DFT results

r2SCAN+rVV10 gives the (110) surface of defect chalcopyrite Ga2S4Zn (remark: may be polar) a surface energy of 0.89 J/m2.
r²SCAN gives Tl2Pb5Bi2Te10 in R-3m a net moment of 0.00 μB/atom.
r2SCAN+rVV10 predicts that ZrSnBr6 in R-3 has a net moment of 0.00 μB/atom.
r²SCAN predicts that the thorium boride ThB6 in Pm-3m, No. 221 has a net moment of 0.00 μB/atom.